Calculated properties

| Formula | Symmetry | Method | Result |
|---|---|---|---|
| NbVW | Imma | DFT (r2SCAN) | stiffness coefficient c11 324 GPa; stiffness coefficient c12 162 GPa; stiffness coefficient c13 178 GPa; stiffness coefficient c22 399 GPa; stiffness coefficient c23 163 GPa; stiffness coefficient c33 337 GPa |
| InSn5 | P-1 | DFT (r2SCAN) | stiffness coefficient c11 81.4 GPa; stiffness coefficient c12 35.8 GPa; stiffness coefficient c13 39.2 GPa; stiffness coefficient c22 86.6 GPa; stiffness coefficient c23 31.8 GPa; stiffness coefficient c33 81.2 GPa |
| BaPtSb2 | Cmcm | r2SCAN+rVV10 | stiffness coefficient c44 25.5 GPa; stiffness coefficient c55 29.7 GPa; stiffness coefficient c66 35.5 GPa |
| La6GeAs2Te3 | C2/m | r2SCAN+rVV10 | stiffness coefficient c44 65.9 GPa; stiffness coefficient c55 30.5 GPa; stiffness coefficient c66 25.3 GPa; stiffness coefficient c15 19.3 GPa; stiffness coefficient c25 -10.5 GPa; stiffness coefficient c35 -8.2 GPa |
| CaCu2SiS4 | I-42m | DFT (r2SCAN) | stiffness coefficient c11 113 GPa; stiffness coefficient c12 71.8 GPa; stiffness coefficient c13 61.8 GPa; stiffness coefficient c33 58.6 GPa; stiffness coefficient c44 29.6 GPa; stiffness coefficient c66 11.1 GPa |
| ordered Sc2Mg0.5Zn0.5 | P4/mmm | DFT (r2SCAN) | stiffness coefficient c11 105 GPa; stiffness coefficient c12 23.4 GPa; stiffness coefficient c13 49.3 GPa; stiffness coefficient c33 73.3 GPa; stiffness coefficient c44 61.2 GPa; stiffness coefficient c66 34.4 GPa |
| MgGaRhO4 | Imma | DFT (r2SCAN) | stiffness coefficient c44 90.3 GPa; stiffness coefficient c55 78.8 GPa; stiffness coefficient c66 77.4 GPa |
| ordered Rb0.5Li0.5NH2SO3 | P-1 | DFT (r2SCAN) | stiffness coefficient c45 -1.7 GPa; stiffness coefficient c46 1.2 GPa; stiffness coefficient c56 -0.4 GPa |
| FeV5O12 | P1 | r2SCAN+U | stiffness coefficient c44 26.7 GPa; stiffness coefficient c55 34.8 GPa; stiffness coefficient c66 34.8 GPa; stiffness coefficient c14 1.2 GPa; stiffness coefficient c15 -0.2 GPa; stiffness coefficient c16 -0.7 GPa |
| Ca3Ir4Ge4 | I-43m | DFT (r2SCAN) | stiffness coefficient c11 195 GPa; stiffness coefficient c12 101 GPa; stiffness coefficient c44 43.5 GPa |
| LiTaO3 | P2_13 | DFT (r2SCAN) | stiffness coefficient c11 205 GPa; stiffness coefficient c12 91.1 GPa; stiffness coefficient c44 65.4 GPa |
| Sc5Te | Cm | DFT (r2SCAN) | stiffness coefficient c44 24.8 GPa; stiffness coefficient c55 29.4 GPa; stiffness coefficient c66 34.5 GPa; stiffness coefficient c15 -4.5 GPa; stiffness coefficient c25 3.7 GPa; stiffness coefficient c35 -3.2 GPa |
| Ag2Cr2RhS6 | C2/m | DFT (r2SCAN) | stiffness coefficient c11 98.8 GPa; stiffness coefficient c12 40.0 GPa; stiffness coefficient c13 39.2 GPa; stiffness coefficient c22 102 GPa; stiffness coefficient c23 31.5 GPa; stiffness coefficient c33 164 GPa |
| La6Co2N | C2/m | r2SCAN+rVV10 | stiffness coefficient c11 31.4 GPa; stiffness coefficient c12 21.9 GPa; stiffness coefficient c13 27.8 GPa; stiffness coefficient c22 43.2 GPa; stiffness coefficient c23 19.1 GPa; stiffness coefficient c33 59.3 GPa |
| V6NiSi | Pm-3 | DFT (r2SCAN) | stiffness coefficient c11 366 GPa; stiffness coefficient c12 127 GPa; stiffness coefficient c44 89.8 GPa |
| NaSr2IO6 | P21/c | DFT (r2SCAN) | stiffness coefficient c44 53.4 GPa; stiffness coefficient c55 50.1 GPa; stiffness coefficient c66 49.3 GPa; stiffness coefficient c15 -1.0 GPa; stiffness coefficient c25 7.5 GPa; stiffness coefficient c35 -7.7 GPa |